DFT results

compound; symmetry; functional; remark; result
Al8NbMo3N16H8; P63/mmc, #194; PBEsol; -; "surface energy of the lowest termination of the easiest face 0.05 J/m²; work function of the lowest termination of the easiest face 1.21 eV"
BaSr(O2)2; C2/m, #12; r2SCAN; -; bulk modulus 56 GPa
Hf5Ta3W4C12; C2/m, #12; r2SCAN; -; "density 14.24 g/cm³; energy above competing phases 50 meV/atom; cohesive energy 8.11 eV/atom; states at Fermi level 0.16 per eV per atom"
LiTaWO6; P-421m; r2SCAN; -; bulk modulus 122 GPa
antiperovskite Mg3BiN; -; r2SCAN, harmonic; -; "lowest optical phonon at Γ (negative if imaginary) by r2SCAN 143 cm⁻¹; highest phonon at Γ without the LO shift by r2SCAN 418 cm⁻¹; lowest phonon among the waves that double the cell (negative if imaginary) by r2SCAN 77 cm⁻¹; most imaginary phonon (negative, or 0 if there is none) by r2SCAN 0 cm⁻¹; top of the phonon spectrum by r2SCAN 515 cm⁻¹; mean phonon frequency by r2SCAN 240 cm⁻¹"
AgHfSbSe4; P4122, #91; HSE06; -; formation energy -0.8 eV per atom
Fe2Co; P-3m1; r2SCAN; -; magnetic moment 2.4 μB per atom
BaRh5P3; P4/nmm; r2SCAN; -; "density 7.59 g/cm³; energy above competing phases 27 meV/atom; cohesive energy 5.29 eV/atom; states at Fermi level 0.34 per eV per atom"
PbPoO3(010); P21/c, #14; r2SCAN; -; ionization energy 5.2 eV
Bi12RhTa2ReO28(01-1); P1, #1; r2SCAN; -; surface energy 0.5 J/m²
Mo3Sb7; Im-3m; r2SCAN; -; volume 22 Å³ per atom
KNa11Rh6F36; P1, #1; r2SCAN; -; formation energy -2.4 eV per atom
HfTiSb(001); I4/mmm, #139; r2SCAN; -; work function 3.2 eV
ThTe; I41md; r2SCAN+rVV10; -; formation energy -1.2 eV per atom
Li7Ag32InF40; P-4, #81; r2SCAN; -; "density 7.04 g/cm³; energy above competing phases 32 meV/atom; cohesive energy 3.30 eV/atom; states at Fermi level 0.06 per eV per atom"
BeNiO3; C2/m, #12; r2SCAN+rVV10; -; calculated band gap 0.9 eV
Pt3AgSn4; P63/mmc, #194; r2SCAN; -; bulk modulus 118 GPa
CaZn3Al2; P6/mmm; r2SCAN; -; "density 4.48 g/cm³; energy above competing phases 45 meV/atom; cohesive energy 2.53 eV/atom; states at Fermi level 0.24 per eV per atom"
Ti7InB12Sb; P3m1, #156; r2SCAN; -; volume 10 Å³ per atom
NiRh2Bi6; P21/c, #14; r2SCAN; -; volume 25 Å³ per atom
Mg3(PO4)2; P21/c, #14; HSEsol; -; volume 11 Å³ per atom
Ru2Ge3; P-4c2; r2SCAN; -; magnetic moment 0.0 μB per atom
IrPt2; P-3m1, #164; r2SCAN; -; formation energy 0.1 eV per atom
NiCr2O7; Cmcm; r2SCAN+U+rVV10; the magnetic order is undecided; magnetic moment 0.0 μB per atom